| crystal | space group | system | theory | remark | result |
|---|---|---|---|---|---|
| aqueous conversion of [Cu(HPO4)(H2O)4] (square pyramidal, doublet, ligand bound by 1 phosphoryl O, protonated at phosphoryl O) to [Cu(HPO4)(H2O)3] (square pyramidal, doublet, ligand bound by 2 phosphoryl O, protonated at phosphoryl O) | - | balanced by liquid water; ligand, in any protonation state: phosphate | PBE0-D3(BJ)/SMD//B3LYP-D4 with no outer waters | not checked against measurements | standard-state Gibbs free energy change (25 °C) 2.4 kJ/mol |
| amorphous InGaZnO4 of low density (5.53 g/cm³) | - | O atom (bonded to 1 In, 1 Ga and 2 Zn; 3.74 Å from the defect) at interstitial H (charge -1; as H on metal; nearest metals Zn at 1.7 Å, Ga at 1.8 Å, Zn at 2.2 Å, Ga at 2.9 Å and Ga at 3.1 Å) | LAK on r2SCAN geometries | such values missed their lab check; a learned potential made the glass; usually not the lowest form at this charge | ¹⁷O quadrupolar coupling constant C_Q 2.19 MHz |
| gas-phase dissociation SiMe2(tBu)⁻ → SiMe2⁻ + tBu | - | - | ωB97M-V//ωB97X-D3(BJ) | not checked against measurements | ΔE of dissociation at 0 K 2.88 eV |
| amorphous HfO2 with 6.7 OH groups/nm² | - | surface O atom (bonded to H and Hf, and to Si of the adsorbate; 2.0 Å below the adsorbate-free surface's top heavy atom; one of 2 alike) beside intact adsorbed SiF4, coverage 0.84 per nm² | PBEsol ΔSCF on r2SCAN+rVV10 geometries | its lab check passed, but had no case like this; one small patch, and a learned potential made the glass | O 1s binding energy (referenced to the vacuum level of the adsorbate-free surface, calibrated to one measured line) 536.80 eV; binding energy offset of the oxygen 1s photoemission peak from the substrate's own peak 2.28 eV |
| hcp Ru(0001) with one surface Ru vacancy per cell | - | 101 Å² surface cell | PBEsol + Boltzmann transport | the same calculation in r2SCAN missed its lab check | surface diffuseness 1 − p (0 = fully specular) 0.536; excess resistivity × film thickness per surface, thick-film limit 3.86 μΩ cm nm; σd (diffuse scattering, per defect) 50.9 Å²; increase in ρt over the clean surface, normalized to 1 defect per nm² 3.66 μΩ cm nm |
| B2 RuAl | Pm-3m, #221 | silicon dopant on an aluminum site | PBEsol | not checked against measurements | formation energy change ΔE_form for a -1.5% hydrostatic change in cell volume -47 meV; formation energy change ΔE_form for a +1.5% hydrostatic change in cell volume 46 meV; strain-induced change in formation energy, (001) biaxial strain of -2% -56 meV; strain-induced change in formation energy, (001) biaxial strain of +2% 74 meV; formation energy change ΔE_form (uniaxial stress ∥ [100], -1% strain) -10 meV; formation energy change ΔE_form (uniaxial stress ∥ [100], +1% strain) 12 meV |
| bare Ge(100), with buckled dimers (p(2×2)) | - | C atom (in C2H6Al; bonded to 3 H and Al; one of 2 alike) of reacted AlMe3 (split into C2H6Al (on Ge) and CH3 (on Ge)), coverage 0.78 per nm² | r2SCAN+rVV10 | other products may be lower | min. C-H bond distance 1.09 Å; distance from C to its farthest bonded H neighbor 1.10 Å; length of the C–Al bond 1.95 Å; vertical offset Δz from the highest non-H atom of the pre-adsorption surface 2.4 Å |
| silicon (100)-(2×1) with a single fluorine on each dimer atom | - | etch step (*Ge)SiF3 → *GeF + SiF2(g) (SiF2 leaving; once the site has reacted with 2 F2; Ge in place of two of the site's Si neighbours), 1.18 nm² cell | HSE06-D3(BJ)//r2SCAN+rVV10 | r2SCAN+rVV10 missed its lab check on barriers; other bonds change too; the products lie above the transition state; the saddle covers only part of the step | activation energy 3.18 eV; max_(i<j) (Ej − Ei) along the reaction path, including desorption 3.39 eV |
| RP-structured Ca3Hf2O7 | - | (001) film at -2% biaxial strain, space group Cmc21 | r2SCAN+rVV10 | not checked against measurements | strain energy relative to the unstrained cell 150.0 meV per formula unit; average in-plane stress σ_avg (> 0 for tension) -6.1 GPa |
| monoclinic ZrO2 | - | ruthenium dopant on a zirconium site, net spin 1 μB at charge -3 and 0 μB at charge -4, in a metastable form at charge -4 | DD-r2SCAN + one-dimensional multiphonon theory with HSE06 coupling | one charge is never the lowest (negative U); it has rearranged away from the named sites; the repulsion is overstated; such values missed their lab check badly, and real capture can be far faster | direct MPE electron capture cross section at room temperature (initial charge -3) 5e-21 cm² |
| Cp-covered Al-terminated Al3Ti(110) | - | 1.4 nm² cell | optB88-vdW//rev-vdW-DF2 | not checked against measurements; the surface itself rearranges | E_f per adsorbate at 5.7 nm⁻² (average, referenced to CH4(g) and H2(g)) 5.96 eV |
| gas-phase dissociation c-C3F6 → C3F5 (SMILES F[C]1C(F)(F)C1(F)F) + F | - | parent molecule: hexafluorocyclopropane | B2GP-PLYP-D3(BJ)//ωB97X-D3(BJ) | not checked against measurements | ΔE_diss(0 K) 4.91 eV |
| AlN | - | silver dopant on an aluminum site | HSE06 | less sure for a partly filled d or f shell; the host's gap may be too narrow | (+/0) donor level above the valence band 1.01 eV; (+/0) donor level below the conduction band 4.59 eV; (0/−) acceptor level above the valence band 1.66 eV; (0/−) acceptor level below the conduction band 3.93 eV; (−/2−) double acceptor level above the valence band 2.48 eV; (−/2−) double acceptor level below the conduction band 3.12 eV |
| adsorbed Ni atom (Ni_ad) on free-standing monolayer 1T-PtS2 | - | - | r2SCAN+rVV10 | the same atoms are lower as another defect; such values missed their lab check | (+/0) donor level above the valence band 0.75 eV; (+/0) donor level below the conduction band 1.31 eV; ε(+1/0) − E_vac -5.93 eV; (0/−) acceptor level above the valence band 1.88 eV; (0/−) acceptor level below the conduction band 0.18 eV; ε(0/-1) − E_vac -4.80 eV |
| interstitial C at the coincidence interface of Al-terminated θ-CuAl2(001) with two sheets of graphene | - | one solute atom per 1.08 nm², matched at 3:20 surface cells, rotated by 15°, graphene strained by 3.5% and -0.4% | rev-vdW-DF2 | not checked against measurements; an idealized interface, with no sites tried inside the graphene | E_seg,min (bulk interstitial reference in CuAl2, negative = bound) 0.17 eV |
| reaction Mo(N(CH3)2)3* → Mo(N(CH3)2)2* + N(CH3)2* on Si-terminated hexagonal MoSi2(10-11) | - | - | RPBE//rev-vdW-DF2 | the saddle has no imaginary mode on a rigid slab; the top lies below the separated reactants or products | activation energy from the adsorbed reactant -0.07 eV |